DFT results

[r²SCAN] Mg2IrCu (space group #123): Cu quadrupolar coupling constant C_Q (absolute value) = 25.7 MHz, highest nuclear quadrupole resonance frequency of copper = 12.9 MHz
[r²SCAN] Hf4CuInC2 (space group #187): In quadrupolar coupling constant C_Q (absolute value) = 462 MHz, highest nuclear quadrupole resonance frequency of indium = 76.9 MHz, V_zz(C) = 0.22 ×10²¹ V/m², (V_xx − V_yy)/V_zz at the C site = 0.00
[r²SCAN] ScVCo (space group Imma): V quadrupolar coupling constant C_Q (absolute value) = 3.88 MHz, highest nuclear quadrupole resonance frequency of vanadium = 0.824 MHz, V_zz(Co) = -1.57 ×10²¹ V/m², (V_xx − V_yy)/V_zz at the Co site = 0.84, Co quadrupolar coupling constant C_Q (absolute value) = 15.9 MHz, highest nuclear quadrupole resonance frequency of cobalt = 3.15 MHz
[r²SCAN] Y3AgGeS7 (space group P63): Ge quadrupolar coupling constant C_Q (absolute value) = 12.0 MHz, highest nuclear quadrupole resonance frequency of germanium = 2.00 MHz
[r²SCAN] Pd4Cu3Al (space group I4/mmm): Al quadrupolar coupling constant C_Q (absolute value) = 0.159 MHz, highest nuclear quadrupole resonance frequency of aluminum = 0.048 MHz
[r2SCAN+U] CsRbCuF4 (space group #63): Rb quadrupolar coupling constant C_Q (absolute value) = 3.03 MHz, highest nuclear quadrupole resonance frequency of rubidium = 1.51 MHz, V_zz(Cu) = 26.2 ×10²¹ V/m², (V_xx − V_yy)/V_zz at the Cu site = 0.00, Cu quadrupolar coupling constant C_Q (absolute value) = 139 MHz, highest nuclear quadrupole resonance frequency of copper = 69.7 MHz
[r2SCAN+rVV10] Hg3HfO2F6 (space group #166): O quadrupolar coupling constant C_Q (absolute value) = 10.6 MHz, highest nuclear quadrupole resonance frequency of oxygen = 3.19 MHz, V_zz(F) = 1.91 ×10²¹ V/m², (V_xx − V_yy)/V_zz at the F site = 0.14
[r2SCAN+U] CuMg14CoO16 (space group #47): Co quadrupolar coupling constant C_Q (absolute value) = 104 MHz, highest nuclear quadrupole resonance frequency of cobalt = 21.9 MHz
[r2SCAN+rVV10] Ba2InAsTe5 (space group #36): As quadrupolar coupling constant C_Q (absolute value) = 66.8 MHz, highest nuclear quadrupole resonance frequency of arsenic = 34.7 MHz
[r2SCAN+U] Ca2NiVO6 (space group #11): V quadrupolar coupling constant C_Q (absolute value) = 4.31 MHz, highest nuclear quadrupole resonance frequency of vanadium = 0.922 MHz
[r²SCAN] Sc6Ni2N (space group #14): N quadrupolar coupling constant C_Q (absolute value) = 0.117 MHz, highest nuclear quadrupole resonance frequency of nitrogen = 0.104 MHz
[r²SCAN] CaGa2TeO6 (space group #15): Ga quadrupolar coupling constant C_Q (absolute value) = 26.8 MHz, highest nuclear quadrupole resonance frequency of gallium = 14.5 MHz, V_zz(Te) = -38.3 ×10²¹ V/m², (V_xx − V_yy)/V_zz at the Te site = 0.54
[r²SCAN] SrPtGa (space group #194): Ga quadrupolar coupling constant C_Q (absolute value) = 53.4 MHz, highest nuclear quadrupole resonance frequency of gallium = 26.7 MHz
[r²SCAN] Mg2Co5AlB2 (space group #127): Al quadrupolar coupling constant C_Q (absolute value) = 1.88 MHz, highest nuclear quadrupole resonance frequency of aluminum = 0.563 MHz, V_zz(B) = 0.26 ×10²¹ V/m², (V_xx − V_yy)/V_zz at the B site = 0.04, B quadrupolar coupling constant C_Q (absolute value) = 0.258 MHz, highest nuclear quadrupole resonance frequency of boron = 0.129 MHz
[r2SCAN+rVV10] CoTaSe2 (space group P21/c): Ta quadrupolar coupling constant C_Q (absolute value) = 2167 MHz, highest nuclear quadrupole resonance frequency of tantalum = 446 MHz
[r²SCAN] Ti3Pt3Al2 (space group #193): Al quadrupolar coupling constant C_Q (absolute value) = 1.29 MHz, highest nuclear quadrupole resonance frequency of aluminum = 0.388 MHz